Computed values

compound, symmetry, system, functional, result
GdLaCl₆, R3, -, r²SCAN, formation energy -2.6 eV/atom
Pt₄CsSi₄, I4/m, (100) slab, r²SCAN, work function 2.8 eV